P in place of Ge or Si at the interface of Ge on Si(001) (1.69×10¹⁴ per cm²) was studied in HSE06, where its energy with respect to the main interfacial site when replacing Si in the silicon interior equals -0.03 eV, its E(Si site, 3rd atomic layer of Si) − E(main interface site) equals 0.00 eV, its ΔE (substituting for Si in Si atomic layer 2, relative to the main interface site) equals 0.05 eV and its energy with respect to the main interfacial site when replacing Ge in the germanium interior equals 0.28 eV.
Cu as an interstitial at the interface of Al0.25Ga0.75N on GaN(0001) (2.85×10¹⁴ per cm²) was studied in r2SCAN, where its ΔE (interstitial in GaN interior minus main interface site) equals 0.07 eV, its energy difference, interfacial interstitial minus principal interface site equals 0.00 eV and its ΔE (interstitial in Al₀.₂₅Ga₀.₇₅N interior minus main interface site) equals 0.04 eV.
Ga in place of Ge at the interface of NiGe(101) on Ge(111) (1.79×10¹⁴ per cm²) was studied in r2SCAN (remark: an idealized interface; this method failed its lab check), where its energy relative to the main interface site (Ge site, third atomic layer of NiGe) equals 0.12 eV and its relative energy (Ge site in bulk-like NiGe vs. main interface site) equals 0.30 eV.
interstitial bromine at the interface of germanium grown on (001)-oriented silicon (1.69×10¹⁴ cm⁻²) was studied in HSE06, where its E(interstitial in Si interior) − E(main interface site) equals 0.19 eV, its energy difference, interfacial interstitial minus principal interface site equals 0.00 eV and its E(interstitial in Ge interior) − E(main interface site) equals 1.46 eV.
Within r2SCAN, C54-TiSi₂(010)/Si(001) interface with Se substituted for Si (1.35×10¹⁴ cm⁻²) (remark: the contact is strongly strained; an idealized interface; this method failed its lab check) is found to have an E_bulk − E_interface for a substitutional dopant on the Si site of C54-TiSi₂, with E_interface taken at the main interface site of 0.66 eV.
H in an interstitial site at the interface between NiSi(001) and the Si(001) substrate (1.12×10¹⁴ cm⁻²) was studied in r2SCAN (remark: the contact is strongly strained; an idealized interface; this method failed its lab check), where its E(interstitial in Si interior) − E(main interface site) equals 1.71 eV, its energy difference, interfacial interstitial minus principal interface site equals 0.00 eV and its ΔE (interstitial in NiSi interior minus main interface site) equals 1.03 eV.
Within r2SCAN, In in place of Si at the interface of NiSi(100) on Si(111) (1.3×10¹⁴ per cm²) (remark: the contact is strongly strained; an idealized interface; this method failed its lab check) is found to have an energy with respect to the main interfacial site when replacing Si in the silicon interior of 1.17 eV, a substitutional dopant energy in the sixth silicon atomic layer from the interface, referenced to the primary interface site of 0.95 eV, an E(Si site, 3rd atomic layer of Si) − E(main interface site) of 0.51 eV, a ΔE (substituting for Si in Si atomic layer 2, relative to the main interface site) of 0.04 eV, an energy on the substitutional site in the first atomic layer of Si relative to the main interface site of 0.13 eV and an energy difference ΔE (Si site in the 2nd NiSi atomic plane minus main interfacial site) of 0.00 eV.
substitutional Sn on the Ge site at the GaAs/Ge(110) interface (1.46×10¹⁴ cm⁻²) was studied in r2SCAN, where its energy with respect to the main interfacial site when replacing Ge in the germanium interior equals 0.10 eV, its energy on the substitutional site in the fourth atomic layer of Ge relative to the main interface site equals 0.09 eV, its ΔE (substituting for Ge in Ge atomic layer 2, relative to the main interface site) equals 0.09 eV and its energy on the substitutional site in the first atomic layer of Ge relative to the main interface site equals 0.00 eV.
Fe replacing Al, Ga or In at the interface of In₀.₅Al₀.₅P grown on (001) In₀.₅Ga₀.₅P (1.55×10¹⁴ cm⁻²) was studied in r2SCAN, where its energy change on moving the impurity from the main interface site to the Al site in the first atomic layer of In₀.₅Al₀.₅P equals 0.05 eV, its relative energy (In site in bulk-like In₀.₅Al₀.₅P vs. main interface site) equals 0.13 eV and its relative energy (Al site in bulk-like In₀.₅Al₀.₅P vs. main interface site) equals 0.07 eV.
Within r2SCAN, C54-TiSi₂(311)/Si(111) interface with C substituted for Si (1.3×10¹⁴ cm⁻²) (remark: another sort of site lies lower; the contact is strongly strained; a lone dopant may differ; an idealized interface; this method failed its lab check) is found to have a relative energy of the interstitial in the interior of C54-TiSi₂ (main interface site = 0) of 0.82 eV.
Within HSE06, Ge in place of Si at the interface of C49-TiSi2(021) on Si(110) (1.19×10¹⁴ per cm²) (remark: the contact is strongly strained; an idealized interface; the same calculation in r2SCAN failed its lab check) is found to have an energy with respect to the main interfacial site when replacing Si in the silicon interior of 0.15 eV, an E(Si site, 3rd atomic layer of Si) − E(main interface site) of 0.12 eV, an energy on the substitutional site in the first atomic layer of Si relative to the main interface site of 0.00 eV and an E_bulk − E_interface for a substitutional dopant on the Si site of C49-TiSi₂, with E_interface taken at the main interface site of 0.37 eV.
selenium replacing silicon at the interface between TiN(001) and Si(001) (1.35×10¹⁴ cm⁻²) was studied in r2SCAN (remark: a lone dopant may differ; an idealized interface; this method failed its lab check), where its energy with respect to the main interfacial site when replacing Si in the silicon interior equals 2.98 eV, its substitutional impurity energy in the seventh atomic plane of silicon, referenced to the principal interface site equals 2.90 eV, its E(Si site, 3rd atomic layer of Si) − E(main interface site) equals 1.76 eV and its energy on the substitutional site in the first atomic layer of Si relative to the main interface site equals 0.00 eV.
N replacing Ge or Si at the interface between Ge and the Si(001) substrate (1.69×10¹⁴ cm⁻²) was studied in r2SCAN (remark: another sort of site lies lower), where its energy on the substitutional site in the first atomic layer of Si relative to the main interface site equals 0.27 eV and its energy with respect to the main interfacial site when replacing Ge in the germanium interior equals 0.50 eV.
Within HSE06, Te-for-Si substitution at the C49-TiSi₂(021)//Si(110) interface (1.19×10¹⁴ cm⁻²) (remark: the contact is strongly strained; an idealized interface; the same calculation in r2SCAN failed its lab check) is found to have an energy with respect to the main interfacial site when replacing Si in the silicon interior of 2.67 eV, an E(Si site, 3rd atomic layer of Si) − E(main interface site) of 1.42 eV, an energy on the substitutional site in the first atomic layer of Si relative to the main interface site of 0.00 eV and an E_bulk − E_interface for a substitutional dopant on the Si site of C49-TiSi₂, with E_interface taken at the main interface site of 2.02 eV.
Within HSE06, Sb substituting for Si at the sevenfold-coordinated CoSi₂(001)/Si(001) interface (1.69×10¹⁴ cm⁻²) (remark: a nearly equal site gives another shift; the contact is strongly strained; an idealized interface; the same calculation in r2SCAN failed its lab check) is found to have an energy with respect to the main interfacial site when replacing Si in the silicon interior of 0.90 eV, an E(Si site, 3rd atomic layer of Si) − E(main interface site) of 0.16 eV, an energy difference ΔE (Si site in the 2nd CoSi₂ atomic plane minus main interfacial site) of 0.00 eV and a relative energy (Si site in bulk-like CoSi₂ vs. main interface site) of 1.04 eV.
Within r2SCAN, Te in place of Ge or Si at the interface of NiSi0.5Ge0.5(010) on Si0.5Ge0.5(001) (1.62×10¹⁴ per cm²) (remark: a nearly equal site gives another shift; a lone dopant may differ; an idealized interface; this method failed its lab check) is found to have an energy change on moving the impurity from the main interface site to the Si site in the first atomic layer of Si₀.₅Ge₀.₅ of 0.28 eV, an energy change on moving the impurity from the main interface site to the Ge site in the first atomic layer of Si₀.₅Ge₀.₅ of 0.00 eV and a relative energy (Ge site in bulk-like NiSi₀.₅Ge₀.₅ vs. main interface site) of 0.69 eV.
Within r2SCAN, the GaAs/Ge(001) interface containing H interstitials (1.55×10¹⁴ cm⁻²) (remark: another sort of site lies lower) is found to have an E(interstitial in Ge interior) − E(main interface site) of 0.12 eV, an energy difference, interfacial interstitial minus principal interface site of 0.00 eV and a ΔE (interstitial in GaAs interior minus main interface site) of 0.42 eV.
O as an interstitial at the interface of NiSi(001) on Si(001) (1.12×10¹⁴ per cm²) was studied in r2SCAN (remark: another sort of site lies lower; the contact is strongly strained; an idealized interface; this method failed its lab check), where its E(interstitial in Si interior) − E(main interface site) equals 0.98 eV, its energy difference, interfacial interstitial minus principal interface site equals 0.00 eV, its ΔE (interstitial in NiSi interior minus main interface site) equals 3.15 eV and its relative energy (Ni site in bulk-like NiSi vs. main interface site) equals 2.64 eV.
Within r2SCAN, B substituting for Si at the β-Si₃N₄/Si(111) interface (1.95×10¹⁴ cm⁻²) (remark: another sort of site lies lower; a nearly equal site gives another shift; an idealized interface; this method failed its lab check) is found to have an energy with respect to the main interfacial site when replacing Si in the silicon interior of 0.13 eV, a substitutional dopant energy in the sixth silicon atomic layer from the interface, referenced to the primary interface site of 0.10 eV, an E(Si site, 3rd atomic layer of Si) − E(main interface site) of 0.00 eV, a ΔE (substituting for Si in Si atomic layer 2, relative to the main interface site) of 0.01 eV, an energy on the substitutional site in the first atomic layer of Si relative to the main interface site of 0.05 eV and a ΔE(X_N, bulk β-Si₃N₄), referenced to the main interface site of 1.37 eV.
C54-TiSi₂(111)/Si(001) interface with In substituted for Si (1.12×10¹⁴ cm⁻²) was studied in r2SCAN (remark: a nearly equal site gives another shift; an idealized interface; this method failed its lab check), where its energy with respect to the main interfacial site when replacing Si in the silicon interior equals 1.17 eV, its substitutional impurity energy in the seventh atomic plane of silicon, referenced to the principal interface site equals 1.09 eV, its E(Si site, 3rd atomic layer of Si) − E(main interface site) equals 0.45 eV, its ΔE (substituting for Si in Si atomic layer 2, relative to the main interface site) equals 0.00 eV, its energy on the substitutional site in the first atomic layer of Si relative to the main interface site equals 0.03 eV and its E_bulk − E_interface for a substitutional dopant on the Si site of C54-TiSi₂, with E_interface taken at the main interface site equals 1.57 eV.
the GeO₂/Ge(001) interface containing Cl interstitials (1.55×10¹⁴ cm⁻²) was studied in HSE06 (remark: another sort of site lies lower; a nearly equal site gives another shift; energies inside the oxide are probably several eV too high; an idealized interface; this method failed its lab check), where its E(interstitial in Ge interior) − E(main interface site) equals 1.76 eV, its relative defect energy of X_O in the interface, referred to the main interface site equals -0.31 eV, its energy difference, interfacial interstitial minus principal interface site equals -0.02 eV and its ΔE (interstitial in GeO₂ interior minus main interface site) equals 1.04 eV.
C in place of Si at the interface of Al(001) on Si(001) (1.69×10¹⁴ per cm²) was studied in HSE06 (remark: the contact is strongly strained; an idealized interface; the same calculation in r2SCAN failed its lab check), where its energy with respect to the main interfacial site when replacing Si in the silicon interior equals 1.19 eV, its E(Si site, 3rd atomic layer of Si) − E(main interface site) equals 1.02 eV and its energy on the substitutional site in the first atomic layer of Si relative to the main interface site equals 0.00 eV.
N substituting for Si at the sevenfold-coordinated CoSi₂(001)/Si(001) interface (1.69×10¹⁴ cm⁻²) was studied in r2SCAN (remark: another sort of site lies lower; the contact is strongly strained; a lone dopant may differ; an idealized interface; this method failed its lab check), where its relative energy (Co site in bulk-like CoSi₂ vs. main interface site) equals 0.07 eV and its relative energy (Si site in bulk-like CoSi₂ vs. main interface site) equals 2.58 eV.
Within HSE06, Al in place of Si at the interface of CoSi2(001) on Si(001), sevenfold (1.69×10¹⁴ per cm²) (remark: another sort of site lies lower; the contact is strongly strained; an idealized interface; the same calculation in r2SCAN failed its lab check) is found to have an energy with respect to the main interfacial site when replacing Si in the silicon interior of 1.34 eV, an E(Si site, 3rd atomic layer of Si) − E(main interface site) of 0.80 eV, an energy difference, interfacial interstitial minus principal interface site of -0.71 eV, an energy difference ΔE (Si site in the 2nd CoSi₂ atomic plane minus main interfacial site) of 0.00 eV and a relative energy (Si site in bulk-like CoSi₂ vs. main interface site) of 0.23 eV.
Te replacing Ge or Si at the interface between Ge and the Si(110) substrate (1.59×10¹⁴ cm⁻²) was studied in r2SCAN, where its energy with respect to the main interfacial site when replacing Si in the silicon interior equals 0.13 eV, its E(Si site, 5th atomic layer of Si) − E(main interface site) equals 0.14 eV, its E(Si site, 3rd atomic layer of Si) − E(main interface site) equals 0.17 eV, its ΔE (substituting for Si in Si atomic layer 2, relative to the main interface site) equals 0.21 eV, its energy on the substitutional site in the first atomic layer of Si relative to the main interface site equals 0.23 eV and its energy on the substitutional site in the first atomic layer of Ge relative to the main interface site equals 0.07 eV.
In substituting for Si at the β-Si₃N₄/Si(111) interface (1.95×10¹⁴ cm⁻²) was studied in HSE06 (remark: energies inside the insulator are largely the cost of charging the slab; an idealized interface; this method failed its lab check), where its energy with respect to the main interfacial site when replacing Si in the silicon interior equals 0.84 eV and its energy on the substitutional site in the first atomic layer of Si relative to the main interface site equals 0.00 eV.
Within r2SCAN, Ge impurity on the Ga site at the interface between TiN(111) and GaN(101̄0) (3.03×10¹⁴ cm⁻²) (remark: a nearly equal site gives another shift; a lone dopant may differ; an idealized interface; this method failed its lab check on Si and Ge) is found to have a relative energy (Ga site in bulk-like GaN vs. main interface site) of 1.82 eV, an energy at the Ga site in the sixth atomic layer of GaN relative to the main interface site of 1.53 eV, an energy relative to the main interface site (Ga site, third atomic layer of GaN) of 0.82 eV, an energy difference ΔE (Ga site in the 2nd GaN atomic plane minus main interfacial site) of 0.00 eV, an energy change on moving the impurity from the main interface site to the Ga site in the first atomic layer of GaN of 0.14 eV and an energy change on moving the impurity from the main interface site to the Ti site in the first atomic layer of TiN of -0.01 eV.
P impurity at the As site of the TiN(001)/In₀.₅Ga₀.₅As(001) heterointerface (1.44×10¹⁴ cm⁻²) was studied in HSE06 (remark: an idealized interface; the same calculation in r2SCAN failed its lab check on Si and Ge), where its relative energy (As site in bulk-like In₀.₅Ga₀.₅As vs. main interface site) equals 0.10 eV and its energy relative to the main interface site (As site, third atomic layer of In₀.₅Ga₀.₅As) equals 0.00 eV.
Within r2SCAN, As-doped Sc₃Si₅(112̄0)/Si(001) interface (As on Si site) (1.12×10¹⁴ cm⁻²) (remark: an idealized interface; this method failed its lab check) is found to have an energy with respect to the main interfacial site when replacing Si in the silicon interior of 1.21 eV, a substitutional impurity energy in the seventh atomic plane of silicon, referenced to the principal interface site of 1.20 eV, an E(Si site, 3rd atomic layer of Si) − E(main interface site) of 0.89 eV, an energy on the substitutional site in the first atomic layer of Si relative to the main interface site of 0.21 eV, an energy change on moving the impurity from the main interface site to the Si site in the first atomic layer of Sc₃Si₅ of 0.10 eV and an energy relative to the main interface site (Si site, third atomic layer of Sc₃Si₅) of 0.00 eV.
S-doped WSi₂(110)/Si(001) interface (S on Si site) (1.12×10¹⁴ cm⁻²) was studied in HSE06 (remark: an idealized interface; the same calculation in r2SCAN failed its lab check), where its energy with respect to the main interfacial site when replacing Si in the silicon interior equals 2.42 eV, its E(Si site, 3rd atomic layer of Si) − E(main interface site) equals 0.68 eV, its energy on the substitutional site in the first atomic layer of Si relative to the main interface site equals 0.21 eV, its energy change on moving the impurity from the main interface site to the Si site in the first atomic layer of WSi₂ equals 0.00 eV and its relative energy (Si site in bulk-like WSi₂ vs. main interface site) equals 2.68 eV.
Within r2SCAN, As-doped NiSi(100)/Si(111) interface (As on Si site) (1.3×10¹⁴ cm⁻²) (remark: a nearly equal site gives another shift; the contact is strongly strained; an idealized interface; this method failed its lab check) is found to have an energy with respect to the main interfacial site when replacing Si in the silicon interior of 0.51 eV, a substitutional dopant energy in the sixth silicon atomic layer from the interface, referenced to the primary interface site of 0.40 eV, an E(Si site, 3rd atomic layer of Si) − E(main interface site) of 0.10 eV, an energy on the substitutional site in the first atomic layer of Si relative to the main interface site of 0.00 eV and a relative energy (Si site in bulk-like NiSi vs. main interface site) of 0.64 eV.
Within r2SCAN, substitutional In on the Ge site at the GaAs/Ge(001) interface (1.55×10¹⁴ cm⁻²) is found to have an energy with respect to the main interfacial site when replacing Ge in the germanium interior of 0.69 eV, a substitutional impurity energy in the seventh atomic plane of germanium, referenced to the principal interface site of 0.70 eV, an E(Ge site, 3rd atomic layer of Ge) − E(main interface site) of 0.69 eV, a ΔE (substituting for Ge in Ge atomic layer 2, relative to the main interface site) of 0.80 eV and an energy on the substitutional site in the first atomic layer of Ge relative to the main interface site of 0.00 eV.